formula & space group & theory & low-frequency dielectric constant \\
\hline
AsTeSe2 & P1 & r²SCAN and r²SCAN+rVV10 & 9 \\